Calculated properties

[PBEsol, quasi-harmonic to first order] tetragonal OOsPTh in P4/nmm, No. 129: average linear thermal expansion coefficient at room temperature (PBEsol) = 6.9 10⁻⁶/K, linear thermal expansivity α averaged from 300 K to 1000 K using the PBEsol functional = 7.4 10⁻⁶/K, Grüneisen γ (PBEsol, 300 K) = 1.59